Simulation summary

| Crystal | Case | Theory | Remark | Shortest bond from adsorbate Cl to surface Ir [Å] |
|---|---|---|---|---|
| SiCl4 on a (2×2)-O overlayer at fcc hollows on Ir(111), θ_O = 1/4 ML | non-dissociative adsorption, θ = 0.98 nm⁻² | rev-vdW-DF2 | at best metastable, as a reacted form is lower in r2SCAN+rVV10 | 2.80 |